According to DFT-r2SCAN, orthorhombic Er2Ni2Pb [Cmmm] has a colour parameter L* of 76, a CIE a* of 4, a yellowness (b*) of -1 and a C* (CIELAB color) of 4.
According to DFT-r2SCAN, tetragonal SrNiZnGe2 [I-4m2] has a colour parameter L* of 73, a CIE a* of -5, a yellowness (b*) of -7 and a C* (CIELAB color) of 9.
At the DFT-r2SCAN level, Mg6InGa6 [Immm] shows a colour parameter L* of 93, a CIE a* of 1, a yellowness (b*) of 1 and a C* (CIELAB color) of 2.
According to DFT-r2SCAN, cubic ScHfPtCu [F-43m] has a colour parameter L* of 66, a CIE a* of 13, a yellowness (b*) of 12 and a C* (CIELAB color) of 18.
According to DFT-r2SCAN, Pt4Cu3Ga [P4/mmm] has a colour parameter L* of 82, a CIE a* of 1, a yellowness (b*) of 7 and a C* (CIELAB color) of 8.
According to DFT-r2SCAN, cubic YPt4In [F-43m] has a colour parameter L* of 82, a CIE a* of -6, a yellowness (b*) of 2 and a C* (CIELAB color) of 6.
At the DFT-r2SCAN level, hexagonal RuZn2Si [P63/mmc] shows a colour parameter L* of 73, a CIE a* of -3, a yellowness (b*) of 1 and a C* (CIELAB color) of 3.
According to DFT-r2SCAN, tetragonal YZr4Ru5 [P4/mmm] has a colour parameter L* of 75, a CIE a* of 4, a yellowness (b*) of 2 and a C* (CIELAB color) of 5.
According to DFT-r2SCAN, orthorhombic VW2Si6 [C222] has a colour parameter L* of 77, a CIE a* of 1, a yellowness (b*) of 4 and a C* (CIELAB color) of 5.
At the DFT-r2SCAN level, orthorhombic CaPd5Sb2 [Immm] shows a colour parameter L* of 79, a CIE a* of -1, a yellowness (b*) of 10 and a C* (CIELAB color) of 10.
According to DFT-r2SCAN, monoclinic Mg5In [Cm] has a colour parameter L* of 96, a CIE a* of 0.00, a yellowness (b*) of 0.00 and a C* (CIELAB color) of 0.00.
According to r²SCAN+rVV10, rhombohedral Pt2SbTe [R3m] has a colour parameter L* of 84, a CIE a* of 1, a yellowness (b*) of 7 and a C* (CIELAB color) of 7.
According to DFT-r2SCAN, Ba2Sr2Sn15 [R-3m] has a colour parameter L* of 86, a CIE a* of -1, a yellowness (b*) of 0.00 and a C* (CIELAB color) of 1.
According to DFT-r2SCAN, rhombohedral Sc4CoRhCu2 [R-3m] has a colour parameter L* of 74, a CIE a* of 3, a yellowness (b*) of 7 and a C* (CIELAB color) of 8.
At the DFT-r2SCAN level, tetragonal ZrNiRh2 [P4/mmm] shows a colour parameter L* of 79, a CIE a* of -4, a yellowness (b*) of -5 and a C* (CIELAB color) of 7.
According to DFT-r2SCAN, tetragonal Pd5ZnS [P4/mmm] has a colour parameter L* of 82, a CIE a* of 1, a yellowness (b*) of 4 and a C* (CIELAB color) of 4.
At the DFT-r2SCAN level, HfWZn4 [F-43m] shows a colour parameter L* of 74, a CIE a* of 1, a yellowness (b*) of 0.00 and a C* (CIELAB color) of 1.
At the DFT-r2SCAN level, orthorhombic Mg3Ag3Au2 [Pmmm] shows a colour parameter L* of 95, a CIE a* of -4, a yellowness (b*) of 8 and a C* (CIELAB color) of 9.
According to DFT-r2SCAN, tetragonal Zr5Mn4Ir [P4/mmm] has a colour parameter L* of 82, a CIE a* of -1, a yellowness (b*) of 8 and a C* (CIELAB color) of 8.
According to DFT-r2SCAN, tetragonal Y2TaRh4Ge3 [P-4m2] has a colour parameter L* of 74, a CIE a* of 1, a yellowness (b*) of 0.00 and a C* (CIELAB color) of 1.
According to DFT-r2SCAN, rhombohedral Rh2Zn5 [R-3m] has a colour parameter L* of 78, a CIE a* of 0.00, a yellowness (b*) of 8 and a C* (CIELAB color) of 8.
At the DFT-r2SCAN level, cubic Zr3TiO [Pm-3m] shows a colour parameter L* of 82, a CIE a* of -1, a yellowness (b*) of 2 and a C* (CIELAB color) of 2.
According to DFT-r2SCAN, orthorhombic SrAgAl3 [Cmcm] has a colour parameter L* of 79, a CIE a* of 0.00, a yellowness (b*) of 5 and a C* (CIELAB color) of 5.
According to DFT-r2SCAN, tetragonal Mg2Pd2In [P4/mbm] has a colour parameter L* of 87, a CIE a* of 2, a yellowness (b*) of 7 and a C* (CIELAB color) of 7.
At the DFT-r2SCAN level, monoclinic LaY2ZrN4 [P2/m] shows a colour parameter L* of 49, a CIE a* of -6, a yellowness (b*) of -10 and a C* (CIELAB color) of 11.
According to DFT-r2SCAN, tetragonal Sc4NiRh3 [P4/mmm] has a colour parameter L* of 71, a CIE a* of 10, a yellowness (b*) of 16 and a C* (CIELAB color) of 19.
According to DFT-r2SCAN, rhombohedral Sc4PdPt2Ag [R-3m] has a colour parameter L* of 70, a CIE a* of 5, a yellowness (b*) of 26 and a C* (CIELAB color) of 26.
According to DFT-r2SCAN, tetragonal MnRh4Ga5 [P4/mmm] has a colour parameter L* of 74, a CIE a* of 1, a yellowness (b*) of 0.00 and a C* (CIELAB color) of 1.
According to DFT-r2SCAN, Mg2ZnGa [P4/mmm] has a colour parameter L* of 90, a CIE a* of 14, a yellowness (b*) of 6 and a C* (CIELAB color) of 15.
According to DFT-r2SCAN, tetragonal SrY2Sn9 [P4/mmm] has a colour parameter L* of 90, a CIE a* of 0.00, a yellowness (b*) of 3 and a C* (CIELAB color) of 3.
According to DFT-r2SCAN, cubic ZrCo4Sn [F-43m] has a colour parameter L* of 82, a CIE a* of 3, a yellowness (b*) of 4 and a C* (CIELAB color) of 5.
According to DFT-r2SCAN, tetragonal MgZrRh [P4/nmm] has a colour parameter L* of 78, a CIE a* of -1, a yellowness (b*) of -4 and a C* (CIELAB color) of 4.